Simulation summary

We ran DD-RSH-CAM on O vacancy in Ba3SrZn2W2O12 in R3m (site 9b at 0.17 0.83 0.08) (remark: further charges may be stable) and found that its (2+/0) level relative to the valence band maximum is 4.49 eV and its (2+/0) level's depth below the conduction band minimum is 1.07 eV. When the (110) surface of TiMnSi2 in Pbam (ending in 2 Si over 2 Ti) is calculated with r2SCAN, the surface formation energy is 1.9 J m⁻². When a chemically disordered alloy of Ru$_{0.367}$Al$_{0.633}$As in No. 216 is calculated with r2SCAN, the average Al–As nearest-neighbor distance is 2.46 Å and the average Ru–As nearest-neighbor distance is 2.37 Å. When the (001) surface of AgCuHgSiS4 in I-4 (ending in Ag (out of AgCu) over 2 S, from the bulk band edges) is calculated with HSE06, the ionization potential is 5.5 eV. We ran r²SCAN with HSE06 band edges on the Li$_{\mathrm{Be}}$ defect in chalcopyrite BeSiN$_2$ (remark: further charges may be stable) and found that its number of unpaired electrons (q = 0) is 1 and its number of unpaired electrons (q = -1) is 0.00. We ran r2SCAN on the Zr$_{\mathrm{Hf}}$–F$_{\mathrm{i}}$ center in monoclinic HfO$_2$ in No. 14 (remark: Zr_Hf–F_i(+1) can rearrange into a lower defect; Zr_Hf–F_i can rearrange into a lower defect; F_i(+1) can rearrange into a lower defect; F_i can rearrange into a lower defect) and found that its association energy for (Zr$_{\mathrm{Hf}}$-F$_{\mathrm{i}}$)$^{+}$ formed from Zr$_{\mathrm{Hf}}^{0}$ + F$_{\mathrm{i}}^{+}$ (> 0 is attractive) is 0.04 eV. When the Tm$_{\mathrm{Ca}}$ defect in CaSc$_2$TiO$_6$ in No. 146 is calculated with r²SCAN with HSE06 band edges (remark: further charges may be stable; 4f levels left out), the (+/0) level relative to the valence band maximum is 4.11 eV and the (+/0) level's depth below the conduction band minimum is 1.10 eV. We ran r²SCAN+rVV10 on the (110) facet of K$_2$Te in No. 225 (terminated by half a plane of K$_2$Te over K$_2$Te, from the bulk band edges) and found that its ionization potential is 4.3 eV. We ran r²SCAN with HSE06 band edges on Fe on Mg's site in Cs4Mg3H10 in Cmce (site 4a at 0 0 0, in equilibrium with the phases into which the crystal would decompose) (remark: further charges may be stable) and found that its defect formation energy E^f for a mid-gap Fermi level is 0.44 eV. When a chemically disordered alloy of B$_{0.077}$Al$_{0.923}$P in No. 216 is calculated with r2SCAN, the average volume per atom is 20 Å³ per atom. We ran r²SCAN with HSE06 band edges on the V$_{\mathrm{P}}$ defect in Be$_2$Sn$_2$As$_3$P in No. 5 and found that its photoluminescence linewidth at 300 K for recombination of a valence-band hole with the defect in charge state -1 is 0.23 eV. When the Li$_{\mathrm{Zn}}$–N$_{\mathrm{O}}$ center in ZnO is calculated with PBE0 (remark: the host may rearrange around Li_Zn–N_O(+2)), the (2+/-) level relative to the valence band maximum is 1.52 eV. When the Al$_{\mathrm{Ge}}$ defect in Cu$_2$CdGeSe$_4$ in No. 31 is calculated with HSE06, the (0/-) level relative to the valence band maximum is 0.05 eV and the (0/-) level's depth below the conduction band minimum is 0.89 eV. We ran HSE06 on the (010) surface of Mg4VN4 in P-1 (ending in Mg over Mg and 2 N, from the bulk band edges) and found that its ionization potential is 4.5 eV. When the (110) surface of YbPo in Fm-3m (ending in YbPo over YbPo) is calculated with r²SCAN+rVV10, the isotropic part of the surface stress tensor (positive for tension) is 0.5 N/m. When the Mg$_{\mathrm{La}}$ defect in perovskite LaRhO$_3$ (in the growth that favours it most) is calculated with r²SCAN with HSE06 band edges, the defect formation energy E^f for a mid-gap Fermi level is 0.95 eV.